[rev-vdW-DF2//r²SCAN+rVV10] bare W(110) slab, H2O adsorbed on a full inhibitor layer of butanethiol (bound by BuSH → C4H9* + S* + ½ H2; 2.7 per nm²), A = 1.48 nm² per cell (remark: r2SCAN+rVV10 missed its lab check on layers' densities and losses; includes a rearrangement of the surface): E_ads of the molecule (negative = bound) = -0.45 eV
[rev-vdW-DF2//r²SCAN+rVV10] amorphous HfO2 with 6.7 OH per nm², tetrakis(dimethylamido)hafnium adsorbed on a full inhibitor layer of aniline (bound by aniline + OH* → C6H6N* + H2O; 4.2 per nm²), less one molecule per cell,, 1.19 nm² cell (remark: not checked against measurements; one patch of a glass that a learned potential made): E_ads of the molecule (negative = bound) = -0.74 eV
[ωB97M-V//r²SCAN+rVV10] amorphous SiO2 with 4.1 OH per nm², tricarbonyl(1,3-cyclohexadiene)ruthenium adsorbed on a full inhibitor layer of (dimethylamino)trimethylsilane (bound by SiMe3(NMe2) + H* → SiC3H9* + C2H7N; 2.8 per nm²), 1.45 nm² cell (remark: not checked against measurements; one patch of a glass that a learned potential made; the slab has a lower form): E_ads of the molecule (negative = bound) = -0.64 eV
[optB88-vdW//r²SCAN+rVV10] bare TiN(100), MoCl5 adsorbed on a full inhibitor layer of butylamine (bound by BuNH2 → C4H10N* + ½ H2; 5.6 per nm²), 1.78 nm² cell (remark: not checked against measurements; the adsorbed precursor is ionized, so this holds only at about one per cell): E_ads of the molecule (negative = bound) = -1.49 eV
[rev-vdW-DF2//r²SCAN+rVV10] bare Ru(0001), RuO4 adsorbed on a full inhibitor layer of acetylacetone (enol) (bound by Hacac → C5H7O2* + ½ H2; 2.5 per nm²), less one molecule per cell,, 1.57 nm² cell (remark: not checked against measurements): E_ads of the molecule (negative = bound) = -3.90 eV
[HSE06-D3(BJ)//r²SCAN+rVV10] amorphous Al2O3 with 7.2×10¹⁴ OH/cm², tricarbonyl(cycloheptatriene)molybdenum adsorbed on a full inhibitor layer of aniline (bound by aniline + OH* → C6H6N* + H2O; 4.5 per nm²), less one molecule per cell,, A = 1.11 nm² per cell (remark: not checked against measurements; one patch of a glass that a learned potential made; the slab has a lower form): E_ads of the molecule (negative = bound) = -0.75 eV
[r²SCAN+rVV10] a-Si3N4 with 4.3 NH2/nm² and 4.3 NH/nm², trimethylamine adsorbed, A = 1.16 nm² per cell (remark: not checked against measurements; one patch of a glass that a learned potential made; the slab has a lower form): E_ads of the molecule (negative = bound) = -0.56 eV